DFT-HSE06 run on Tl2WO4 [I-42m] (remark: doubtful: two programs disagree under PBEsol) finished: lattice parameter c = 9.175 Å